crystal, space group, system, functional, result
CoGe, Pnma, "(001) surface, 6.0 Å film", optB86b-vdW, "near-Fermi-level density of states (DOS, window half-width ≈ 0.2 eV) 0.694 states/eV per atom"
Zn2Hg3Cd2Te7, "P1, triclinic", "Au(Hg) (site 3 of 3), site fraction 1/6", r2SCAN+D4, theoretical width of the largest electronic gap close to E_F 0.388 eV; theoretical electronic gap between occupied and empty levels 0.000 eV